Computed values

| Compound | Symmetry | System | Theory | Remark | Result |
|---|---|---|---|---|---|
| cristobalite-like germanium diselenide | I-42d | point defect Y_Ge | r2SCAN+rVV10 | - | Bader charge of the Y atom in charge state +1 1.93 e; Bader charge of the Y atom in charge state -1 1.90 e |
| bare bixbyite Y2O3(111) | - | top Y atom (originally bonded to 5 O) carrying 3 Cl and 1 TMEDA (the surface has 3 H on its O atoms; TMEDA = tetramethylethylenediamine), 1.94 nm² cell | r2SCAN+rVV10 | a state may be metastable | Y Bader charge 2.16 e; total net charge on the ligands (Bader) -2.34 e; outward movement of the Y atom 2.09 Å; length of the shortest bond between Y and a surface atom 2.01 Å; number of surface bonds retained by the Y atom 1 |
| (010) facet of YF3 | - | top Y atom (originally bonded to 8 F) carrying 2 Me2amd (the surface has 2 F fewer; Me2amd = N,N'-dimethylacetamidinate), periodic surface cell, 1.66 nm² in area | r2SCAN+rVV10 | a state may be metastable | Y Bader charge 2.35 e; total net charge on the ligands (Bader) -1.32 e; outward movement of the Y atom 0.04 Å; length of the shortest bond between Y and a surface atom 2.25 Å; number of surface bonds retained by the Y atom 6 |
| corundum-type gallium oxide | - | point defect Y_Ga | r2SCAN | - | Bader charge of the Y atom in charge state 0 2.22 e |